Computed values

Calculations on the vacancy–hydrogen complex (V_Ti–H_i) in TiSi2 in Fddd, no. 70 (a < b < c) with DFT (r2SCAN) (remark: not checked against measurements) yield a relative formation energy of H (most stable site = 0) under extreme Ti-rich conditions, at which a native defect forms at no energy cost of 3.85 eV, a relative formation energy of H (most stable site = 0) under extreme Si-rich conditions, at which a native defect forms at no energy cost of 0.19 eV and a formation energy above that of the most favorable H site, for chemical potentials at the middle of their allowed range of 2.02 eV.